At the GGA-PBEsol level, CuAl2PS2 in I-4m2 shows a Debye temperature (elastic) of 435.0 K. At the GGA-PBEsol level, La2C2N4ClF in Pm shows a Debye temperature (elastic) of 370.1 K.